Calculated properties

Crystal & Space group & Case & Theory & Remark & Result \\
\hline
Li3NbO4 & I-43m & Ga substituting for Nb, 1 in 4 & WC & doubtful: it includes the strain energy of another functional's geometry & substitutional energy 8.28 eV \\
MgHf5Ir6 & Immm & (001) surface, 13.0 Å film & HSE06 & - & E$_{vac}$ − E$_F$ 4.57 eV \\
Mg2SnGe2O8 & C2/m & - & HSE06 & - & formation energy -2.05 eV per atom \\
(11$\bar{2}$0)-oriented hexagonal RbNiBr$_3$ surface & P6$_3$/mmc & 7.2 Å thin film & HSE06 & not the ground state & calculated band-gap energy 3.52 eV \\
Ir2AuSi2 & I4/mmm & - & r2SCAN & - & unit cell dimension a 3.663 angstrom; cell length c 11.41 angstrom; ρ$_{calc}$ 13.83 g/cm³; mean distance to the closest neighbouring atom 2.474 angstrom; shortest nearest-neighbor distance 2.360 angstrom \\
(110)-oriented tetragonal Sc$_2$ZrPd$_3$ surface & P4/mmm & 6.8 Å thin film & PBEsol & - & E$_{vac}$ − E$_F$ 3.69 eV \\
monoclinic In$_2$Al$_3$Ga$_3$P$_6$Sb$_2$ & Cm & - & PBEsol & - & V/N 23.6 Å3/atom \\
rhombohedral Pd$_7$Ag$_6$ & R$\bar{3}$m & - & EAM (force field) & without LO-TO splitting & highest optical phonon frequency at Γ 277 1/cm \\
(100)-oriented monoclinic Ti$_2$Al$_5$ surface & C2/m & 11.3 Å thin film & HSE06 & - & E$_{vac}$ − E$_F$ 3.66 eV \\
trigonal AgPdAl$_3$ & P3m1 & - & r2SCAN & - & average DOS within approximately ±0.4 eV of the Fermi level 0.188 states/eV per atom; mixing enthalpy with respect to P$\bar{3}$m1 Ag$_2$Al$_3$ and P$\bar{3}$m1 Pd$_2$Al$_3$ -38.25 meV atom⁻¹ \\
(10$\bar{1}$0)-oriented trigonal Mo$_2$CrRuN$_4$ surface & P$\bar{3}$m1 & 7.3 Å thin film & PBEsol+DMFT & - & calculated band-gap energy 0.00 eV \\
tetragonal Ti$_2$In$_5$ & P4/mbm & - & BLYP & - & average DOS within approximately ±0.4 eV of the Fermi level 0.692 states/eV per atom \\